| Compound | Space group | System | Theory | Change in net spin moment caused by a single vacancy [μB] |
|---|---|---|---|---|
| TaCrPt2O8 | Immm, #71 | neutral O vacancy (V_O) | r²SCAN+U | 0.00 |
| Na2MgGeO4 | Pc | neutral Mg vacancy | DFT (r2SCAN) | 2 |
| Ir3Sc5 | P6_3/mcm, #193 | neutral Ir vacancy (V_Ir) | DFT (r2SCAN) | 0.13 |
| barium digermanate (BaGe2O5) | Cmce, #64 | neutral O vacancy (V_O) | DFT (r2SCAN) | 0.00 |
| Pb4Bi2Se7 | R-3m | neutral Se vacancy | DFT (r2SCAN) | 0.00 |
| MnPt2Si | Cmcm, #63 | neutral Mn vacancy (V_Mn) | DFT (r2SCAN) | -5.04 |
| HgCuTe2 | I-42d, #122 | neutral Hg vacancy (V_Hg) | r²SCAN+rVV10 | 0.00 |
| AuRuSb6 | C2/m, #12 | neutral Ru vacancy (V_Ru) | r²SCAN+rVV10 | 0.00 |
| Zr2LaN2 | Immm, #71 | neutral N vacancy (V_N) | DFT (r2SCAN) | 0.61 |
| TaLi7O6 | R3, #146 | neutral O vacancy (V_O) | DFT (r2SCAN) | 0.00 |
| Cd2Ca | Imma, #74 | neutral Ca vacancy (V_Ca) | DFT (r2SCAN) | 0.00 |
| Hg2MgTe3 | Cc, #9 | neutral Te vacancy (V_Te) | r²SCAN+rVV10 | 0.00 |